First-principles data

| Compound | Symmetry | Case | Functional | Remark | Result |
|---|---|---|---|---|---|
| Sc2VZn | P4/mmm | on the lattice of Sc2NbZn | optB86b-vdW | - | calculated energy gap 0.00 eV |
| HfInS2 | R-3m | - | OFR2 | - | near-Fermi-level density of states (DOS, window half-width ≈ 0.2 eV) 0.412 states/eV per atom; mean carrier speed at the Fermi energy 5.783 10⁵ m/s |
| rock-salt MgSe | Fm-3m | -3% uniaxial strain along [111], other dimensions held | PBEsol+D3 | - | strain energy Es 7.805 meV atom⁻¹; σ_uniaxial (tensile > 0) -4.059 GPa |
| Mg5ZnO6 | P-3m1, no. 164 | - | WC | - | calculated Eg^dir 3.516 eV |
| Mg2PbGeP2As2 | C2 | - | vdW-DF2 | - | ΔHf -0.32 eV/atom |
| WNb3Si3Ge | Pm | - | PBEsol | - | lowest optical phonon frequency at Γ (imaginary shown as negative) 76.69 cm⁻¹; λep 0.487; mean free path le of conduction electrons at 300 K 5.106 nm |
| KIF6 | R-3, no. 148 | - | PET-MAD-S 1.6 (machine-learned potential) | without LO-TO splitting | highest phonon wavenumber at q = 0 (without LO–TO splitting) 572 cm⁻¹ |
| B5N2P2As | I-4m2, no. 119 | - | MACE-MPA-0 (machine-learned potential) | - | VRH shear modulus G 105.7 GPa; VRH-averaged elastic modulus E 267.4 GPa; elastic stiffness c11 325.9 GPa; elastic stiffness c12 80.85 GPa; elastic stiffness c13 153.6 GPa; elastic stiffness c33 285.6 GPa |